Compound	Space group	Case	Functional	Energy gap E_g from PBE0 with a mixing parameter of 18% [eV]
Cd3Si6P8	P4332	share: 18	PBE0 with 18% exact exchange	2.52